* orthorhombic Sc5Sb4Se(100) (No. 71), 8.1 Å thin film: PET-OMat-S (machine-learned potential) surface energy σ 0.93 J m-2